Calculated properties

Compound	Symmetry	Method	Result	experimental value
TbH3	Pmmn	r²SCAN	volumetric mass density 7.52 g/cm^3	TbH3 (hexagonal, P-3c1): density = 6.81 g/cm³
HfVMnC	I4mm	r²SCAN	volumetric mass density 9.24 g/cm^3; formation energy with respect to competing phases 108 meV/atom; atomisation energy per atom 6.02 eV/atom; DOS at the Fermi level 0.35 per eV per atom	-